Calculated properties

The removal of one surface atom as HfF4(g) on fluorinated m-HfO2(001), 7.6 bridging F nm⁻², after an uptake of 3.8 HF nm⁻² (lateral cell area of 1.05 nm²) was studied in r2SCAN+rVV10 (remark: not checked against measurements; an upper bound; the starting surface has a lower form), where its lowest removal energy found among the sites, with any ligands supplied by the surface equals 5.80 eV.
Within one-shot HSE06 on r2SCAN+rVV10 orbitals and geometries, a vacuum-separated Hf0.5Zr0.5O2 (011) slab containing 8 cation planes and constructed from the non-centrosymmetric orthorhombic structure (space group Pca2_1) (polar direction c, Hf/Zr/Hf/Zr plane sequence, 1×2 slab cell, O²⁻ addition (positive face) and removal (negative face), 1 of each per 75 Å² cell) (remark: not checked against measurements; the bare film is only metastable) is found to have an energy change relative to the bare film per pair of surface charges added (negative = favorable) of -1.061 eV and an ionisation energy minus that of the adsorbate-free film (taken from the bulk valence band edge, mean of both sides) of 0.20 eV.
N2H4* → 2 NH2* on O-precovered Ru(10-15) (8.9 O/nm²) (simulation cell of 1.35 nm² in the surface plane) was studied in rev-vdW-DF2 (remark: this method missed its lab check on clean surfaces' barriers; the layer rearranges into a higher form than its reference, and a lower one may exist; the search may have missed a lower arrangement of the layer; any barrier to entering the layer is left out), where its transition-state energy relative to the gas-phase reactant equals -1.27 eV.
Within DD-PBE0 on HSE06 geometries, the S_{O} defect in monoclinic zirconia (charge +3, spin 1/2, on the O site with 3 Zr at a mean 2.09 Å, about C1 symmetry, nucleus: O with 3 Zr at 2.11 to 2.27 Å and 1 S at 2.20 Å, 2.2 Å from the atom with the most spin) (remark: this charge is never the stable one) is found to have an a_iso(¹⁷O) of -27.2 MHz, an electron–nuclear dipolar coupling constant T for ¹⁷O (A∥ = A_iso + 2T) of -20.9 MHz, a nuclear quadrupole coupling constant of ¹⁷O of -3.27 MHz and a N↑ − N↓ in the atom's Voronoi cell of 0.126 electrons.